Crystal  System  Method  Remark  C_Q(¹⁷O) [MHz]  Quadrupolar asymmetry parameter η_Q
amorphous In-Ga-Zn oxide (In:Ga:Zn = 3:2:1)  O atom (bonded to 1 In, 1 Ga and 1 Zn; 3.22 Å from the defect) at interstitial H (charge -1; as a hydroxyl; nearest metals Ga at 2.4 Å, In at 2.7 Å, Ga at 2.8 Å, Ga at 3.0 Å and Ga at 3.0 Å)  r²SCAN  such values missed their lab check; a learned potential made the glass; metals trap two of the electrons, and in HSE06 such forms are almost never as stable as charge +1  5.04  0.66
amorphous In-Zn oxide (In:Zn = 5:1)  O atom (bonded to 3 In and 1 Zn; 3.94 Å from the defect) at an O vacancy (charge 0; the missing O was bonded to 3 In; nearest metals In at 1.6 Å, In at 1.9 Å, In at 2.1 Å, In at 3.6 Å and In at 3.6 Å)  r²SCAN  such values missed their lab check; a learned potential made the glass  3.92  0.27